Computed values

| formula | symmetry | functional | result |
|---|---|---|---|
| Ga3AlB2N6 | Cm | rev-vdW-DF2 | unit cell dimension a 12.28 Å; lattice parameter b 2.868 Å; cell parameter along the c axis 7.521 Å; crystallographic density Dx 4.619 g/cm3; average nearest-neighbour interatomic distance 1.667 Å; ∠(a, c) of the conventional cell 111.9 deg |
| Al₉Ni₃Tm₂ | Cmcm | PBE | formation energy -0.6 eV atom⁻¹ |